silver at the Σ3 (111) coherent twin boundary with a [1-10] tilt axis in fcc rhodium, substitutional at Rh site, 1.33 solute atoms/nm² by DFT (r2SCAN) => closest Ag-Rh approach 2.73 Å, silver solute charge by Bader partitioning 0.05 e, solute-induced expansion normal to the boundary (relative to the clean boundary) 0.02 Å